DFT results

monoclinic Ba₃SrNi intermetallic (Cc, #9) by r2SCAN+rVV10 => average atomic basin volume of barium from Bader analysis 49.2 Å3, average atomic basin volume of strontium from Bader analysis 57.7 Å3, average atomic basin volume of nickel from Bader analysis 42.1 Å3
NiPt6In (P4/mmm) by DFT-r2SCAN => average atomic basin volume of nickel from Bader analysis 9.9 Å3, average atomic basin volume of platinum from Bader analysis 16.6 Å3, average atomic basin volume of indium from Bader analysis 12.6 Å3